Simulation summary

Sc-Ru-Au-Zn compound ScRuAuZn in No. 47 by r²SCAN -> perceptual lightness L* 80, CIELAB a* 2, CIELAB b* 4, C* (CIELAB color) 5